Simulation summary

1. cubic Cu2O (Pn-3m), substitutional Na impurity at the Cu site neighboring a vacancy on the Cu sublattice, charge -1: r2SCAN (remark: such values missed their lab check, which had only other elements) initial-state Cu 2p binding-energy shift from the perfect crystal (mean over 4 atoms 2.8 Å from the defect's centre) -0.49 eV, initial-state Cu 2p binding-energy shift from the perfect crystal (mean over 4 atoms 3.3 Å from the defect's centre) -0.55 eV, initial-state Cu 2p binding-energy shift from the perfect crystal (mean over 4 atoms 3.9 Å from the defect's centre) -0.46 eV